Simulation summary

Task: estimate the DFT-r2SCAN result for the InSb-I(110) surface (9.2 Å film).
Answer: surface energy 0.44 J/m2

Task: estimate the DFT-r2SCAN result for the NbMoAs<sub>2</sub>(100) surface [Imm2] (5.0 Å film) (remark: doubtful: it includes the strain energy of another functional's geometry).
Answer: surface energy 1.60 J/m2

Task: estimate the SevenNet-0 (machine-learned potential) result for the (100) surface of GaAl5As6 [C2/m] (13.4 Å film).
Answer: surface energy 0.21 J/m2

Task: estimate the SevenNet-l3i5 (machine-learned potential) result for the GdCuAl<sub>3</sub>(100) surface [I4mm] (8.3 Å film).
Answer: surface energy 1.15 J/m2

Task: estimate the DFT-PBE result for the InScO<sub>3</sub>(001) surface [C2/m] (13.1 Å film) (remark: doubtful: it includes the strain energy of another functional's geometry).
Answer: surface energy 0.69 J/m2

Q: What does DFT (LDA) give for the (001) surface of NiB [Cmcm] (8.9 Å film)?
A: The surface energy is 3.07 J/m2.

Task: estimate the DFT (LDA) result for the (010) surface of Ga2AlPAs2 [Imm2] (11.9 Å film) (remark: doubtful: it includes the strain energy of another functional's geometry).
Answer: surface energy 0.82 J/m2

Task: estimate the vdW-DF result for the t-ZrO<sub>2</sub>(100) surface (9.1 Å film).
Answer: surface energy 1.52 J/m2
Measurements on ZrO2 (tetragonal, P42/nmc) find a mean surface energy of 0.9 J/m² (powder, nanostructure, surface enthalpy, nanocrystalline, area from XRD crystallite size, oxide melt solution calorimetry).

Q: What does PET-OMAD-S (machine-learned potential) give for the ordered In<sub>0.25</sub>Al<sub>0.75</sub>N(010) surface [Cm] (8.0 Å film)?
A: The surface energy is 1.89 J/m2.

Q: What does r²SCAN+rVV10 give for the rock-salt ZrN(001) surface (11.4 Å film) (remark: doubtful: it includes the strain energy of another functional's geometry)?
A: The surface energy is 1.86 J/m2.

Task: estimate the r²SCAN+rVV10 result for the half-Heusler MnPtSb(110) surface (8.8 Å film) (remark: doubtful: it includes the strain energy of another functional's geometry).
Answer: surface energy 1.33 J/m2

Q: What does r²SCAN+D4 give for the (110) surface of stishovite (SiO2) [P42/mnm] (14.8 Å film) (remark: doubtful: it includes the strain energy of another functional's geometry)?
A: The surface energy is 1.69 J/m2.
As measured, SiO2 (phase not stated) has a mean surface energy of 0.2577 J/m² (powder, filler surface in air, sum of dispersion and polar components, gravimetric wetting measurement).